Crystal & Symmetry & Case & Method & Remark & Result \\
\hline
rhombohedral CsRbK$_{2}$ZnAs$_{2}$ & R3m & - & MACE-MPA-0 (machine-learned potential) & - & lowest ω$_{opt}$(Γ) (< 0 if imaginary) 28.10 cm-1 \\
trigonal intermetallic Al$_{3}$Ru$_{2}$ & P-3m1 & - & DFT-PBEsol & - & lowest ω$_{opt}$(Γ) (< 0 if imaginary) 152.7 cm-1 \\
A15 V3Pt & Pm-3n & +1.5% uniaxial strain along [110], other dimensions held & DFT-r2SCAN & - & lowest ω$_{opt}$(Γ) (< 0 if imaginary) 88.42 cm-1 \\
tetragonal Cd$_{2}$SnSiAs$_{4}$ & I-42m & +1.2% axial strain in the [100] direction & DFT-PBEsol & - & lowest ω$_{opt}$(Γ) (< 0 if imaginary) 43.91 cm-1 \\
orthorhombic intermetallic Pt$_{5}$Au & Cmmm & - & MACE-MPA-0 (machine-learned potential) & - & lowest ω$_{opt}$(Γ) (< 0 if imaginary) 82.22 cm-1 \\
Al2SeS & P3m1 & - & rVV10 & - & lowest ω$_{opt}$(Γ) (< 0 if imaginary) 23.65 cm-1 \\
rhombohedral lanthanum scandium indium oxide (LaScIn$_{2}$O$_{6}$) & R-3 & in the LaAlIn$_{2}$O$_{6}$ lattice & SevenNet-l3i5 (machine-learned potential) & - & lowest ω$_{opt}$(Γ) (< 0 if imaginary) 105.3 cm-1 \\
orthorhombic yttrium sulfide fluoride & Pnma & biaxially strained by -1% in the (001) plane & DFT-r2SCAN & - & lowest ω$_{opt}$(Γ) (< 0 if imaginary) 38.10 cm-1; mean high-frequency relative permittivity 4.190; mean long-wavelength refractive index 2.047 \\
MgHfFe4 & F-43m & - & DFT-r2SCAN & - & lowest ω$_{opt}$(Γ) (< 0 if imaginary) 107.0 cm-1 \\
orthorhombic magnesium cadmium telluride (MgCd$_{5}$Te$_{6}$) & C222 & under +4.5% shear between [010] and [001] & DFT-r2SCAN & - & lowest ω$_{opt}$(Γ) (< 0 if imaginary) 35.52 cm-1 \\
monoclinic OsTlOCl$_{4}$ & C2/m & - & rVV10 & - & lowest ω$_{opt}$(Γ) (< 0 if imaginary) 40.21 cm-1 \\
Ag3ZnIn2 & P4/mmm & - & DFT-HSE06 & - & lowest ω$_{opt}$(Γ) (< 0 if imaginary) 31.55 cm-1 \\
trigonal Sn$_{3}$Se$_{4}$Te$_{2}$ & P-3m1 & -1.6% axial strain in the [11-20] direction & r2SCAN+D3(BJ) & - & lowest ω$_{opt}$(Γ) (< 0 if imaginary) 16.38 cm-1 \\
rhombohedral lithium hafnium chloride & R-3 & - & DFT (LDA) & - & lowest ω$_{opt}$(Γ) (< 0 if imaginary) 89.89 cm-1; mean high-frequency relative permittivity 3.523; mean long-wavelength refractive index 1.877; birefringence n$_{∥}$ − n$_{⊥}$ relative to the optic axis -0.075 \\
rhombohedral magnesium platinum germanide (Mg$_{3}$Pt$_{3}$Ge) & R-3m & - & DFT-HSE06 & - & lowest ω$_{opt}$(Γ) (< 0 if imaginary) -40.97 cm-1 \\
trigonal intermetallic SrMgZn$_{2}$Ga$_{2}$ & P-3m1 & - & PET-OMAD-S (machine-learned potential) & - & lowest ω$_{opt}$(Γ) (< 0 if imaginary) 62.63 cm-1 \\
Ti2TaW5 & C2/m & +3% biaxial strain in the (001) plane & DFT-r2SCAN & - & lowest ω$_{opt}$(Γ) (< 0 if imaginary) 117.1 cm-1 \\
YAgS2 & P2/m & - & DFT-PBEsol & - & lowest ω$_{opt}$(Γ) (< 0 if imaginary) 55.67 cm-1; mean high-frequency relative permittivity 7.408; orientation-averaged phonon thermal conductivity at 300 K 0.934 W m⁻¹ K⁻¹; directionally averaged lattice thermal conductivity at 300 K without isotope scattering 0.935 W m⁻¹ K⁻¹; mean long-wavelength refractive index 2.722 \\
rhombohedral bismuth aluminum selenide (BiAlSe$_{3}$) & R3m & - & r2SCAN+D3(BJ) & - & lowest ω$_{opt}$(Γ) (< 0 if imaginary) 48.33 cm-1 \\
orthorhombic chromium disilicide & Fddd & - & DFT-HSE06 & - & lowest ω$_{opt}$(Γ) (< 0 if imaginary) 187.6 cm-1 \\
triclinic mercury gallium chloride (HgGaCl$_{4}$) & P-1 & - & DFT (LDA) & - & lowest ω$_{opt}$(Γ) (< 0 if imaginary) 24.59 cm-1 \\
tetragonal indium gallium aluminum antimonide (In$_{2}$Ga$_{2}$AlSb$_{5}$) & I-4m2 & - & PET-OMat-S (machine-learned potential) & - & lowest ω$_{opt}$(Γ) (< 0 if imaginary) 36.30 cm-1; orientation-averaged phonon thermal conductivity at 300 K 9.668 W m⁻¹ K⁻¹; 300 K lattice thermal conductivity (LTC) transverse to the c axis 10.96 W m⁻¹ K⁻¹; directionally averaged lattice thermal conductivity at 300 K without isotope scattering 9.740 W m⁻¹ K⁻¹ \\
cubic intermetallic Mo$_{3}$W & Fm-3m & - & PET-OMat-S (machine-learned potential) & - & lowest ω$_{opt}$(Γ) (< 0 if imaginary) 165.7 cm-1 \\
tetragonal scandium cobalt iron germanide (ScCoFeGe$_{2}$) & I-4m2 & -2.25% (001) biaxial strain, out-of-plane dimension fixed & DFT-HSE06 & - & lowest ω$_{opt}$(Γ) (< 0 if imaginary) 152.9 cm-1 \\
orthorhombic vanadium molybdenum oxide (V$_{2}$MoO$_{8}$) & Cmm2 & +2% uniaxial deformation along [100], cell otherwise fixed & DFT-r2SCAN & - & lowest ω$_{opt}$(Γ) (< 0 if imaginary) -213.0 cm-1; mean high-frequency relative permittivity 5.694; mean long-wavelength refractive index 2.386 \\
rhombohedral Sr$_{2}$MgN$_{6}$C$_{6}$O$_{6}$ & R-3 & - & MACE-MPA-0 (machine-learned potential) & - & lowest ω$_{opt}$(Γ) (< 0 if imaginary) 74.54 cm-1 \\
MnP-type PdSi & Pnma & - & HSE03 & - & lowest ω$_{opt}$(Γ) (< 0 if imaginary) 91.28 cm-1 \\
TiAlC & P4/nmm & - & DFT-PBEsol & - & lowest ω$_{opt}$(Γ) (< 0 if imaginary) 154.3 cm-1 \\
InAuSb2 & Pmm2 & - & DFT-PBEsol & doubtful: the cells may differ in a second way, such as a distortion that only some of them made, so their differences needn't come from the stated change & lowest ω$_{opt}$(Γ) (< 0 if imaginary) 34.44 cm-1 \\
Mg3ZnSeTe3 & Cm & +0.75% biaxial strain in the (100) plane & PET-OMAD-S (machine-learned potential) & - & lowest ω$_{opt}$(Γ) (< 0 if imaginary) 34.92 cm-1 \\
tetragonal copper zinc bromide (Cu$_{2}$ZnBr$_{4}$) & P-42m & pressure: 4.5 GPa & HISS & - & lowest ω$_{opt}$(Γ) (< 0 if imaginary) 45.25 cm-1 \\
NaY2AgSe4 & P2/m & - & PET-OMAD-S+D3(BJ) (machine-learned potential) & - & lowest ω$_{opt}$(Γ) (< 0 if imaginary) 11.55 cm-1 \\